Simulation summary

Formula, Space group, System, Theory, Remark, Result
rhombohedral LiLa₂FeO₆, "R3̄, No. 148", -0.75% uniaxial deformation along [0001], HISS, not the ground state, magnetic moment per atom 0.30 μB per atom
trigonal BaNbAs₂O₈, "P3̄m1, No. 164", -, MACE-MPA-0 (machine-learned potential), without LO-TO splitting, highest phonon wavenumber at q = 0 (without LO–TO splitting) 853 1/cm
Y4Ir3Au, P4/mmm, at 3 GPa, rSCAN, doubtful, mean density of states in a window of roughly ±0.2 eV centred on E_F 0.382 states/eV per atom
cubic Mo₆RhPd, "Pm3̄, No. 200", -, MACE-MPA-0 (machine-learned potential), -, softest optical mode frequency at q = 0 (negative if unstable) 66.04 1/cm
Mg4CdHgSn2Se8, Pm, -, GGA-PBEsol, -, formation energy from the elements -0.75 eV per atom
Fe5GaAl4, P4/mmm, -, GGA-PBEsol, -, magnetic moment per atom 0.35 μB per atom
tetragonal AuHg₂GaS₄, "I4̄2m, No. 121", -, DFT-LDA, -, volume per atom 22.6 Å^3/atom
In4PSb3, R3m, -0.75% uniaxial strain along [0001], r²SCAN, -, volume per atom 32.6 Å^3/atom
orthorhombic AsOF, "Pnma, No. 62", -, PBEsol+D3(BJ), -, energy per atom referenced to the P21 structure -4.45 meV per atom
HgSb2SeSCl2, Cm, -, GGA-PBEsol, -, unit-cell edge length a 13.99 angstrom; lattice constant b 3.880 angstrom; lattice parameter c 7.302 angstrom; mass density 5.531 g/cc; average distance from each atom to its closest neighbor 2.740 angstrom; interaxial angle β in the conventional cell 108.5 °
rhombohedral BaRa₂Al₃Si₃H₃, "R3, No. 146", -, PET-MAD-S 1.6 (machine-learned potential), -, Hill shear modulus 29.74 GPa; Hill-averaged Young's modulus 73.42 GPa; elastic stiffness c11 100.5 GPa; elastic stiffness c12 24.50 GPa; elastic stiffness c13 26.92 GPa; elastic stiffness c33 64.51 GPa
tetragonal Sr₂Ca₂Sb₂Se, "I4/mmm, No. 139", -, HSE, -, calculated smallest valence-to-conduction band gap at the same k-point 1.586 eV; hole eff. mass (directional harmonic avg.) 0.331 m_e
Nb5W2, R-3m, -, r²SCAN, -, volume per atom 17.3 Å^3/atom
Fe3GaN, Cmcm, -, GGA-PBEsol, -, polycrystalline longitudinal sound velocity 6.393 km s⁻¹; transverse acoustic velocity v_T in polycrystalline form 3.281 km s⁻¹; Debye temperature Θ_D from the average sound velocity 503.8 K
monoclinic Ge₂Bi₂S₅, "Cm, No. 8", -, GGA-PBEsol, -, average electron effective mass 0.20 m_e
monoclinic ordered Cd₀.₁₂₅Hg₀.₃₇₅Mg₀.₅S₀.₂₅Se₀.₇₅, "Cm, No. 8", +1% uniaxial deformation along [010], HSE, -, volume per atom 27.0 Å^3/atom
monoclinic C₆H₈N₂O₂, "P2₁/c, No. 14", under an applied pressure of 4 GPa, r²SCAN+rVV10, -, average electron effective mass 2.20 m_e
TaWIrPt5, Amm2, -, GGA-PBEsol, -, mean density of states in a window of roughly ±0.2 eV centred on E_F 0.642 states/eV per atom; Hill shear modulus 114.7 GPa; Hill-averaged Young's modulus 306.6 GPa; Poisson's ratio (Voigt–Reuss–Hill average) 0.336; polycrystalline longitudinal sound velocity 4.695 km s⁻¹; transverse acoustic velocity v_T in polycrystalline form 2.334 km s⁻¹
triclinic TaVPt₂Se₈, "P1̄, No. 2", -, PBEsol+SOC, -, mean density of states in a window of roughly ±0.4 eV centred on E_F 0.496 states/eV per atom; largest atomic spin magnetic moment 1.534 μ_B; largest single-atom μ_orb (magnitude) 0.041 μ_B
hexagonal Ti₄AuHgC₂, "P6̄m2, No. 187", -, PET-OMAD-S (machine-learned potential), without LO-TO splitting, highest phonon wavenumber at q = 0 (without LO–TO splitting) 648 1/cm
orthorhombic SrZrO₃, "Pnma, No. 62", ε_biax = +3% in the (100) plane, GGA-PBEsol, -, average electron effective mass 0.62 m_e
cubic KYHfTiO₆, "F4̄3m, No. 216", under an applied pressure of 8 GPa, HSE, -, volume per atom 12.0 Å^3/atom
tetragonal CoPd₇, "I4/mmm, No. 139", -, EAM (force field), -, elastic stiffness c44 79.59 GPa; Poisson's ratio (Voigt–Reuss–Hill average) 0.373; polycrystalline longitudinal sound velocity 4.855 km s⁻¹; transverse acoustic velocity v_T in polycrystalline form 2.183 km s⁻¹; Debye temperature Θ_D from the average sound velocity 301.7 K
tetragonal LiAgAlGaS₄, "I4̄, No. 82", -, DFT-LDA, -, formation energy from the elements -0.99 eV per atom